Compound  Space group  System  Functional  Result
Bi3 Li1 Se6 Tl2  C2/m, #12  +0.75% equibiaxial strain in (010)  PBE  strain energy 0.584 meV/atom; ⟨σ∥⟩ (tension positive) 0.478 GPa
B2 Ir3 Nd1  P6/mmm, #191  +2.4% strain applied along the [11-20] axis  MACE-MPA-0 (machine-learned potential)  strain energy 7.415 meV/atom; uniaxial stress σ (positive in tension) 6.974 GPa